Computed values

Crystal & Space group & Case & Functional & Mean nearest-neighbor separation [Å] & Height difference between the highest and lowest nuclei in the film [Å] & Minimum interatomic distance [Å] \\
\hline
trigonal CoCu & P$\bar{3}$m1 & (10$\bar{1}$0) slab, 6.5 Å film & DFT (PBE) & 2.452 & 4.991 & 2.389 \\